Computed values

Task: estimate the DFT (LDA) result for hexagonal WSi2 (P6222) (remark: doubtful: it includes the strain energy of another functional's geometry).
Answer: energy relative to the MoSi2-type phase 67.00 meV per atom